Calculated properties

formula & space group & functional & remark & formation energy per atom [eV atom⁻¹] & measured \\
\hline
baddeleyite-type hafnium oxide & - & SCAN & doubtful: it includes the strain energy of another functional's geometry & -3.92 & formation enthalpy -3.93 eV/atom (monoclinic, 298 K) \\
PbTiN2 & P3m1 & PBE+D3(BJ) & - & -0.46 & - \\
Mo3ReTe8 & Pmm2 & optB88-vdW & - & -0.05 & - \\
β-silver orthovanadate & - & DFT-r2SCAN & - & -1.23 & - \\
WMoO6 & P4212 & DFT-PBEsol & doubtful: it includes the strain energy of another functional's geometry & -2.10 & - \\
La2TiFeS6 & Fm-3m & DFT-PBE & doubtful: it includes the strain energy of another functional's geometry & -1.34 & - \\
ZnInPS & R3m & DFT (LDA) & - & -0.50 & - \\
PrMn4Cu3O12 & Im-3 & PBE+U & - & -1.84 & - \\
Cd6ZnS7 & Cm & PET-OMAD-S (machine-learned potential) & - & -0.65 & - \\
MoCrO3F2 & P2_1/m & PBE+U & - & -2.38 & - \\
SrPbLa4O8 & Amm2 & MACE-MPA-0 (machine-learned potential) & - & -3.06 & - \\
NbRu2Ti & Fm-3m & rSCAN & - & -0.52 & - \\
Fe6PtNi & P-6m2 & MACE-MPA-0 (machine-learned potential) & - & 0.01 & - \\
Rh3Al4 & I4/mmm & DFT-PBEsol & - & -0.91 & - \\
P4NI & P3m1 & rev-vdW-DF2 & - & 0.27 & - \\
Ba3SnTa2O9 & P63/mmc & DFT-r2SCAN & - & -2.96 & - \\
Y3ScAl2N6 & Pmmm & DFT-r2SCAN & - & -1.51 & - \\
Ba3CaN2O & P4/mmm & DFT-PBE & - & -0.92 & - \\
In2GaAlN4 & P3m1 & PBE+D3(BJ) & doubtful: it includes the strain energy of another functional's geometry & -0.41 & - \\
sodium niobate (NaNbO3) & R3c & rSCAN & doubtful: it includes the strain energy of another functional's geometry & -2.65 & NaNbO3 (Pbcm): formation enthalpy -1315.9 kJ/mol (298 K) \\
Ge5S7Se3 & P3m1 & r²SCAN+D3(BJ) & doubtful: it includes the strain energy of another functional's geometry & -0.28 & - \\
InGaNAs & P3m1 & DFT (LDA) & - & 0.09 & - \\
Mo2Nb3C2N3 & Amm2 & DFT-PBE & - & -0.71 & - \\
Li2Mg4CoAu & R-3m & DFT-r2SCAN & doubtful: it includes the strain energy of another functional's geometry & -0.13 & - \\